Computed values

NaLiSiAs2 (#12); r2SCAN shifted to the HSE06 gap; RI (long-wavelength limit): 2.89; high-frequency dielectric constant: 8.38; n(589 nm): 3.17; double refraction at long wavelengths: 0.400; refractive-index anisotropy at 589 nm: 0.236; optical absorption edge at 1 μm⁻¹ (direct transitions only): 0.91 eV
Zr6FeS2 (zirconium iron sulfide) (#58); DFT (r2SCAN); ⟨q_Bader⟩(Zr): 0.87 e; ⟨q_Bader⟩(Fe): -1.99 e; ⟨q_Bader⟩(S): -1.62 e
Yb2Be2NiSi2O10 (#14); r2SCAN+U; me* (DOS): 22 m0; effective density of states at the conduction band edge at room temperature: 2.6e+21 per cm³; gap to the next-higher conduction band in the same spin channel: 0.00 eV; absolute energy difference between the majority- and minority-spin conduction band edges: 3.43 eV; hole eff. mass: 9.5 m0; density-of-states mass md* for holes: 5.6 m0
ordered CoGa0.5Al0.5 (#123); DFT (r2SCAN); G-modulus: 116 GPa; Young's modulus: 285 GPa; Poisson's ratio ν: 0.23; density: 7.73 g/cc; bulk modulus (K): 175 GPa; universal elastic anisotropy (AU): 0.38
6H-Ba3LuRu2O9; DFT (r2SCAN); Ba 5p electron count per atom (filled states): 5.9; VBM-referenced center of mass of the occupied Ba 5p partial DOS: -12.05 eV; Lu 5d electron count per atom (filled states): 1.3; VBM-referenced center of mass of the occupied Lu 5d partial DOS: -3.89 eV; Lu 4f electron count per atom (filled states): 14; VBM-referenced center of mass of the occupied Lu 4f partial DOS: -2.90 eV
LaCuMgFeO6 (Pc); r2SCAN+U shifted to the HSE06 gap; theoretical offset of the absorption onset above the band gap: 0.02 eV; optical absorption edge at 10 μm⁻¹ (direct transitions only): 1.51 eV; α_dir(589 nm): 40 per μm; theoretical maximum power conversion efficiency of a 0.5 μm thick solar cell from direct absorption: 32.2 %
Sr-Ir-Pt-Ga compound Sr2IrPt3Ga4 (#115); DFT (r2SCAN); theoretical band-gap energy: 0.00 eV
Y-Sc-Pd-Zn compound YScPdZn (#99); DFT (r2SCAN); absorption cross section per particle volume (C_abs/V) for a small sphere immersed in water, 400 to 700 nm: 26 μm²/μm³; absorption cross section per particle volume (C_abs/V) for a small sphere immersed in water, 700 to 1350 nm: 6.3 μm²/μm³
NaPbMgCl6 (P-31c); r2SCAN+rVV10; Pb atomic magnetic moment μ(Pb): 0.19 μ_B; Cl atomic magnetic moment μ(Cl): 0.11 μ_B
Ta5W4Rh (P4/mmm); DFT (r2SCAN); Ta 5d electron count per atom (filled states): 3.9; occupied Ta 5d band center relative to the Fermi level: -2.50 eV; W 5d electron count per atom (filled states): 5.0; occupied W 5d band center relative to the Fermi level: -2.20 eV; Rh 4d electron count per atom (filled states): 8.2; occupied Rh 4d band center relative to the Fermi level: -3.56 eV
Ta-Rh-Pt compound Ta2RhPt (#123); DFT (r2SCAN); unscreened intraband plasma energy: 6.91 eV; minimum principal-axis bare plasma energy ħω_p,min: 6.85 eV; first (lowest) plasmon energy: 14.15 eV; percentage of solar radiation absorbed by an opaque slab: 37 %; VLT (10 nm film): 14 %; spectral extent of optical hyperbolicity: 0.00 eV
Pt8Zn2Ga (C2/m); DFT (r2SCAN); shortest Pt–Ga bond length: 2.61 Å; shortest Pt–Zn bond length: 2.63 Å
ordered W0.5Mo0.5CoP2 (#187); DFT (r2SCAN); shortest Co–P bond length: 2.25 Å; shortest Mo–P bond length: 2.47 Å; shortest W–P bond length: 2.47 Å
Zr2ON2 (P1); DFT (r2SCAN); effective mass of holes in a direction inclined at 10° to [101]: 1.6 m0; effective mass of holes in a direction inclined at 12° to [110]: 3.7 m0; effective mass of holes in a direction inclined at 10° to [011]: 5.0 m0
YCo2Sb2 (yttrium cobalt antimonide) (#139); DFT (r2SCAN); absorption cross section per particle volume (C_abs/V) for a small sphere immersed in water, 400 to 700 nm: 16 μm²/μm³; absorption cross section per particle volume (C_abs/V) for a small sphere immersed in water, 700 to 1350 nm: 6.6 μm²/μm³
La2Pt3SnSi4 (lanthanum platinum tin silicide) (#115); DFT (r2SCAN); absorption cross section per particle volume (C_abs/V) for a small sphere immersed in water, 400 to 700 nm: 14 μm²/μm³; absorption cross section per particle volume (C_abs/V) for a small sphere immersed in water, 700 to 1350 nm: 6.3 μm²/μm³
Sr-Ag-Sn compound Sr2AgSn (#123); DFT (r2SCAN); Sr 4d contribution to N(EF) in states per eV per Sr atom: 0.39; Ag 4d contribution to N(EF) in states per eV per Ag atom: 0.013; Sn 5s contribution to N(EF) in states per eV per Sn atom: 0.034; Sn 5p contribution to N(EF) in states per eV per Sn atom: 0.42
PbTiO3 (lead titanium oxide) (#74); DFT (r2SCAN); density: 8.26 g/cc [experiment: PbTiO3 (perovskite, P4mm): density = 8.014 g/cm³ (from unit-cell volume)]
Mg-Zr-Rh compound Mg2Zr3Rh3 (#193); DFT (r2SCAN); ⟨q_Bader⟩(Mg): 1.54 e; ⟨q_Bader⟩(Zr): 1.34 e; ⟨q_Bader⟩(Rh): -2.36 e
Y5As4S (#87); DFT (r2SCAN); volume: 24.0 Å³/atom
Cu-Ag-Au compound Cu2Ag2Au5 (#12); DFT (r2SCAN); interband imaginary permittivity ε″ at 3 eV: 6.6; interband imaginary permittivity ε″ at 5 eV: 4.4
Cu8Zn2Ga (Immm); DFT (r2SCAN); Vzz at the Zn nucleus: -2.77 ×10²¹ V/m²; asymmetry parameter of the electric field gradient at Zn: 0.22; abs(CQ) for Zn: 8.17 MHz; maximum zinc nuclear quadrupole resonance (NQR) frequency: 2.43 MHz; Vzz at the Ga nucleus: -2.24 ×10²¹ V/m²; asymmetry parameter of the electric field gradient at Ga: 0.54
Fe-Co compound Fe4Co (#87); DFT (r2SCAN); mean Bader atomic volume of iron: 11.5 Å³; mean Bader atomic volume of cobalt: 11.9 Å³
La3Co2Ni7 (R-3m); DFT (r2SCAN); formation energy: -0.17 eV atom⁻¹
RbIn2TiBr6 (rubidium indium titanium bromide) (#2); r2SCAN+U+rVV10; me* at 4° from b: 2.1 m0; electron effective mass at 23° from the c axis: 5.0 m0; electron mass in a direction 12° away from the perpendicular to the b–c plane: 9.3 m0
Ca-Au-Zn-Al compound Ca2Au3ZnAl4 (#115); DFT (r2SCAN); interband imaginary permittivity ε″ at 0.5 eV: 71; interband imaginary permittivity ε″ at 0.75 eV: 47; interband imaginary permittivity ε″ at 1 eV: 28; interband imaginary permittivity ε″ at 1.25 eV: 20; interband imaginary permittivity ε″ at 1.5 eV: 15; interband imaginary permittivity ε″ at 2 eV: 13
Fr2RuBr6 (Fm-3m); hybrid DFT (HSE06); theoretical band-gap energy: 1.40 eV
C10H12F4I2N2O2 (#14); r2SCAN+rVV10; N 2p electron count per atom (filled states): 2.5; VBM-referenced center of mass of the occupied N 2p partial DOS: -7.08 eV; I 5p electron count per atom (filled states): 4.9; VBM-referenced center of mass of the occupied I 5p partial DOS: -1.75 eV; F 2p electron count per atom (filled states): 5.1; VBM-referenced center of mass of the occupied F 2p partial DOS: -6.88 eV
Tl2DyScS4 (thallium dysprosium scandium sulfide) (#10); hybrid DFT (HSE06) (remark: 4f levels left out); theoretical Eg (direct): 2.04 eV; theoretical electronic band gap Eg with SOC included: 1.38 eV; theoretical direct band gap with SOC: 1.99 eV
GeO2 (#60); DFT (r2SCAN); formation energy: -1.80 eV atom⁻¹ [experiment: GeO2 (phase not stated): formation enthalpy = -551 kJ/mol (298 K)]
Pt(NO3)2 (P21/c); r2SCAN+rVV10; mean Bader atomic volume of platinum: 19.0 Å³; mean Bader atomic volume of nitrogen: 5.6 Å³; mean Bader atomic volume of oxygen: 12.7 Å³
Bi2(SeO3)3 (#14); DFT (r2SCAN); C46: 3.6 GPa